DFT results

With HISS, we obtain for near-interfacial V_O defect with one H atom added, a-HfO$_2$ on a-In$_3$GaZn$_2$O$_8$ (0.5 Å from interface 1 on the amorphous In$_3$GaZn$_2$O$_8$ side) (remark: one site in one model; shallow levels aren't counted; the passivant doesn't stay bonded at the defect) a stable charge with the Fermi level at the VBM of amorphous In3GaZn2O8 of 3 e and a stable charge with the Fermi level at the CBM of amorphous In3GaZn2O8 of 1 e. Calculations on gaseous Ni(CO)3(SMe2) (name: tricarbonyl(dimethyl sulfide)nickel) with r2SCAN-D4//ωB97X-D3(BJ) (remark: not checked against measurements; the double hybrid and the other functionals disagree) yield a vertical ionization energy of 7.80 eV, an adiabatic ionization energy of 7.68 eV and an adiabatic electron affinity (the anion is in loosely held pieces) of 0.73 eV. Calculations on the gas-phase dissociative electron attachment e⁻ + GaMe2F → GaMeF⁻ + CH3 with r2SCAN-D4//ωB97X-D3(BJ) (remark: not checked against measurements) yield a thermochemical threshold energy at 0 K of 1.43 eV. Calculations on the reaction O-H* + O-SiH2Cl* → (O)2SiH2* + HCl (later ligand exchange; following O-H* + SiH2Cl2 → O-SiH2Cl* + HCl; the grafted Si is bonded to one O of the surface) on Si(100)-(2×1) with each dimer carrying OH on one atom and H on the other, OH always on the same side of the row (1.18 nm² supercell) with ωB97M-V//r2SCAN+rVV10 with a CCSD(T) cluster correction (remark: not checked against measurements) yield a reaction energy (to the separated products) of 0.50 eV, a reaction energy (to the adsorbed products, before desorption) of 0.20 eV and a desorption energy of the gaseous product of 0.29 eV. With DFT-r2SCAN, we obtain for a $\mathrm{Nb_{C}}$ center in 4H-SiC (Wyckoff 2a site, 4-fold coordinated by Si, mean neighbour distance 1.89 Å) a Bader charge of the Nb atom (defect charge +2) of 0.75 e, a Bader charge of the Nb atom (defect charge +1) of 0.47 e and a Bader charge of the Nb atom (defect charge -1) of 0.46 e. With r2SCAN+rVV10, we obtain for an isolated slab of 6 cation layers cleaved from bulk rutile GeO$_2$ (P42/mnm) along the (101) plane (before adsorption) (remark: not checked against measurements) a mean cation Bader charge in cation layer 1 (counted from the surface, mean of both faces) of 2.45 e, a mean cation Bader charge in cation layer 2 (counted from the surface, mean of both faces) of 2.59 e and a mean cation Bader charge in cation layer 3 (counted from the surface, mean of both faces) of 2.59 e. With transition-state theory on HSE06-D3(BJ)//r2SCAN+rVV10, we obtain for tricarbonyl(trimethylenemethane)ruthenium adsorbed on a full inhibitor layer of (dimethylamino)trimethylsilane (bound by SiMe3(NMe2) + H* → SiC3H9* + C2H7N; 2.8 per nm²), less one molecule per cell, on Cu$_2$O(100) with 5.6×10¹⁴ cm⁻² bridging OH (copper native oxide model) (surface cell area 1.43 nm²) (remark: not checked against measurements; with estimated vibrations) a Arrhenius activation energy of molecular desorption (250 °C) of 0.71 eV, a log10 of the rate constant of molecular desorption in s⁻¹ (150 °C) of 9.1, a log10 of the rate constant of molecular desorption in s⁻¹ (250 °C) of 10.7 and a log10 of the rate constant of molecular desorption in s⁻¹ (350 °C) of 11.8. Calculations on Ni$_7$Y$_3$B$_2$ (#194) (crystal structure from r2SCAN) with DFT-r2SCAN yield a mean Fermi velocity of 2.81 ×10⁵ m/s.